DFT results

[r2SCAN on HSE06 geometries] sapphire (aluminium oxide), Co_i, charge +2, spin 3/2, about Ci symmetry, nucleus: Al with 6 O at 1.83 to 2.03 Å, 3.7 Å from the atom with the most spin, mean of 2 alike (remark: the isotropic part lacks core polarization): isotropic component of the aluminum-27 hyperfine interaction = 1.28 MHz, ²⁷Al anisotropic hyperfine constant b (A∥ = a + 2b) = 0.49 MHz
[r2SCAN on HSE06 geometries] wurtzite aluminium nitride (space group P6_3mc), Ni_Al, charge +1, spin 1, about C3v symmetry, nucleus: Al with 4 N at 1.88 to 1.90 Å, 3.14 Å from the atom with the most spin, mean of 6 alike (remark: may be spin-contaminated; the isotropic part lacks core polarization): isotropic component of the aluminum-27 hyperfine interaction = 2.16 MHz, ²⁷Al anisotropic hyperfine constant b (A∥ = a + 2b) = 0.99 MHz
[DD-PBE0 on HSE06 geometries] h-BN (space group P63/mmc), Al on B's site next to N on B's site, at the measured lattice, charge +1, spin 1/2, about C1 symmetry, nucleus: Al with 4 N at 1.74 to 2.04 Å, part of the defect, 2.75 Å from the atom with the most spin (remark: the isotropic part lacks core polarization): isotropic component of the aluminum-27 hyperfine interaction = 11.1 MHz, ²⁷Al anisotropic hyperfine constant b (A∥ = a + 2b) = 1.77 MHz
[PBEsol on HSE06 geometries] tetragonal strontium titanium oxide (space group I4/mcm), Al_Ti-F_O associate, charge +1, spin 1/2, on the O site with 4 Sr and 2 Ti at a mean 2.49 Å, about C1 symmetry, nucleus: Al with 5 O at 1.87 to 1.88 Å and 1 F at 2.00 Å, part of the defect, 1.87 Å from the atom with the most spin (remark: some of the distortion may be the host's own; the isotropic part lacks core polarization): isotropic component of the aluminum-27 hyperfine interaction = -19.7 MHz, ²⁷Al anisotropic hyperfine constant b (A∥ = a + 2b) = -0.64 MHz
[DD-PBE0 on HSE06 geometries] HfZrO4 (hafnium zirconate) (space group Pc), Al_Hf-Y_Zr associate, polar orthorhombic phase, Hf and Zr in alternate (001) planes, charge -1, spin 1/2, about C1 symmetry, nucleus: Al with 6 O at 1.91 to 2.02 Å, part of the defect, 1.93 Å from the atom with the most spin (remark: this charge is never the stable one; the isotropic part lacks core polarization): isotropic component of the aluminum-27 hyperfine interaction = -25.6 MHz, ²⁷Al anisotropic hyperfine constant b (A∥ = a + 2b) = 1.00 MHz
[PBEsol on HSE06 geometries] α-quartz silicon dioxide (space group P3_221), Al_Si-Ga_Si associate, charge -1, spin 1/2, about C1 symmetry, nucleus: Al with 4 O at 1.70 to 1.82 Å, part of the defect, 1.82 Å from the atom with the most spin (remark: the isotropic part lacks core polarization): isotropic component of the aluminum-27 hyperfine interaction = -25.9 MHz, ²⁷Al anisotropic hyperfine constant b (A∥ = a + 2b) = 0.88 MHz